An ordered monolayer of the carboxylic acid C9H18O2 (R-COOH → RCOO* + H*, R = octyl, H* on a surface anion) on pristine (110) surface of rutile SnO₂ was studied in BEEF-vdW on rev-vdW-DF2 geometries (remark: this kind of calculation missed its lab check; sensitive to the slab's thickness; at one density or more, not every molecule is bonded to the surface; at one density or more, protons moved, so the layer isn't quite the equation's product), where its coverage Γ of lowest E per molecule (tested at 2.33, 3.11 and 4.66) equals 2.33 molecules/nm². An ordered monolayer of the phosphonic acid C6H6F9O3P (R-PO(OH)2 → RPO3H* + H*, R = 1H,1H,2H,2H-perfluorohexyl, H* on a surface anion) on pristine (110) surface of rutile TiO₂ was studied in r2SCAN+rVV10 on rev-vdW-DF2 geometries (remark: this kind of calculation missed its lab check; sensitive to the slab's thickness; at one density or more, protons moved, so the layer isn't quite the equation's product), where its coverage Γ of lowest E per molecule (tested at 2.09, 2.61 and 3.49) equals 2.09 molecules/nm². Within BEEF-vdW on rev-vdW-DF2 geometries, an ordered monolayer of the amine C8H19N (R-NH2 → RNH2*, R = octyl) on bare monoclinic ZrO2(001) (remark: this kind of calculation missed its lab check; at one density or more, includes a rearrangement of the surface) is found to have a surface coverage giving the lowest energy per molecule, out of 2.48 and 3.73 of 2.48 molecules/nm². Within optB88-vdW on rev-vdW-DF2 geometries, an ordered monolayer of the carboxylic acid C11H5F17O2 (R-COOH → RCOO* + ½ H2, R = 1H,1H,2H,2H-perfluorodecyl) on adsorbate-free Cu(110) surface (remark: this kind of calculation missed its lab check) is found to have a coverage Γ of lowest E per molecule (tested at 2.79, 3.19 and 3.72) of 2.79 molecules/nm².